Compound, Case, Functional, Remark, Base-10 logarithm of the uptake rate on Ru(0001) relative to SiOCH at 150 °C
"bare Ru(0001) versus methylated amorphous SiO2 (a model of SiOCH), with 2.8 Si-CH3 and 1.4 OH per nm²", "initial uptake of (ethylcyclopentadienyl)(pyrrolyl)ruthenium after the inhibitor acetylacetone (enol) (100 Pa; a layer with a one-molecule gap in each cell wherever it stays), precursor at 10 Pa", transition-state theory on optB88-vdW//r2SCAN+rVV10 (no better than guessing on published processes), "r2SCAN+rVV10 missed its lab check on sticking probabilities; first steps on ideal surfaces, not a film's selectivity; one patch of a glass that a learned potential made; the slab may have a lower form; this approach missed its lab check on selectivity; uptake on Ru(0001) is rough", 10.0